Simulation summary

LiRh2Si2 (No. 127), mobile holes (h⁺) by r²SCAN with spin–orbit coupling (remark: The undoped crystal's own electrons and holes change the coefficient by 10 μV/K or more up to 10²¹ per cm³ at 300 K, up to 10²¹ at 600 K and up to 10²¹ at 900 K, and the second set's often at heavier doping and lower temperature too. Those values hang on the overlap, and on giving electrons and holes the same relaxation time. HSE06 gives these bands no gap) → Seebeck coefficient (1e+18 cm⁻³ doping, 300 K) 4 μV K⁻¹, Seebeck coefficient (1e+19 cm⁻³ doping, 300 K) 4 μV K⁻¹, Seebeck coefficient (1e+20 cm⁻³ doping, 300 K) 4 μV K⁻¹, Seebeck coefficient (1e+21 cm⁻³ doping, 300 K) 4 μV K⁻¹
ordered Ba0.5Sr0.5As3 (No. 8), electron transport by HSE06 with spin–orbit coupling → Seebeck coefficient (1e+18 cm⁻³ doping, 300 K) 23 μV K⁻¹, Seebeck coefficient (1e+19 cm⁻³ doping, 300 K) -156 μV K⁻¹, Seebeck coefficient (1e+20 cm⁻³ doping, 300 K) -95 μV K⁻¹, Seebeck coefficient (1e+21 cm⁻³ doping, 300 K) -36 μV K⁻¹
BiRuSe (No. 14), electron transport by r²SCAN with spin–orbit coupling (remark: The undoped crystal's own electrons and holes change the coefficient by 10 μV/K or more up to 10¹⁹ per cm³ at 600 K and up to 10²⁰ at 900 K, and the second set's often at heavier doping and lower temperature too. Those values hang on the gap, and on giving electrons and holes the same relaxation time. r2SCAN usually makes a gap too narrow. HSE06 gives these bands a gap of 0.80 eV) → Seebeck coefficient (1e+18 cm⁻³ doping, 300 K) -523 μV K⁻¹, Seebeck coefficient (1e+19 cm⁻³ doping, 300 K) -327 μV K⁻¹, Seebeck coefficient (1e+20 cm⁻³ doping, 300 K) -149 μV K⁻¹, Seebeck coefficient (1e+21 cm⁻³ doping, 300 K) -44 μV K⁻¹
Ag3PS4 (No. 218), mobile holes (h⁺) by HSE06 with spin–orbit coupling → Seebeck coefficient (1e+18 cm⁻³ doping, 300 K) 619 μV K⁻¹, Seebeck coefficient (1e+19 cm⁻³ doping, 300 K) 421 μV K⁻¹, Seebeck coefficient (1e+20 cm⁻³ doping, 300 K) 230 μV K⁻¹, Seebeck coefficient (1e+21 cm⁻³ doping, 300 K) 80 μV K⁻¹
SnS (No. 36), electron transport by HSE06 with spin–orbit coupling → Seebeck coefficient (1e+18 cm⁻³ doping, 300 K) -379 μV K⁻¹, Seebeck coefficient (1e+19 cm⁻³ doping, 300 K) -194 μV K⁻¹, Seebeck coefficient (1e+20 cm⁻³ doping, 300 K) -85 μV K⁻¹, Seebeck coefficient (1e+21 cm⁻³ doping, 300 K) -42 μV K⁻¹
BiAsSe3 (No. 160), mobile holes (h⁺) by HSE06 with spin–orbit coupling → Seebeck coefficient (1e+18 cm⁻³ doping, 300 K) 464 μV K⁻¹, Seebeck coefficient (1e+19 cm⁻³ doping, 300 K) 287 μV K⁻¹, Seebeck coefficient (1e+20 cm⁻³ doping, 300 K) 160 μV K⁻¹, Seebeck coefficient (1e+21 cm⁻³ doping, 300 K) 42 μV K⁻¹
Y2GeO4(CO3) (No. 2), mobile holes (h⁺) by r²SCAN with spin–orbit coupling (remark: The holes are so heavy that they may hop rather than move in bands, which the calculation assumes) → Seebeck coefficient (1e+18 cm⁻³ doping, 300 K) 755 μV K⁻¹, Seebeck coefficient (1e+19 cm⁻³ doping, 300 K) 556 μV K⁻¹, Seebeck coefficient (1e+20 cm⁻³ doping, 300 K) 358 μV K⁻¹, Seebeck coefficient (1e+21 cm⁻³ doping, 300 K) 158 μV K⁻¹
ordered W0.5Mo0.5Se2 (No. 187), mobile holes (h⁺) by r²SCAN with spin–orbit coupling (remark: The undoped crystal's own electrons and holes change the coefficient by 10 μV/K or more up to 10¹⁸ per cm³ at 900 K, and the second set's often at heavier doping and lower temperature too. Those values hang on the gap, and on giving electrons and holes the same relaxation time. r2SCAN usually makes a gap too narrow. HSE06 gives these bands a gap of 1.27 eV) → Seebeck coefficient (1e+18 cm⁻³ doping, 300 K) 526 μV K⁻¹, Seebeck coefficient (1e+19 cm⁻³ doping, 300 K) 330 μV K⁻¹, Seebeck coefficient (1e+20 cm⁻³ doping, 300 K) 149 μV K⁻¹, Seebeck coefficient (1e+21 cm⁻³ doping, 300 K) 28 μV K⁻¹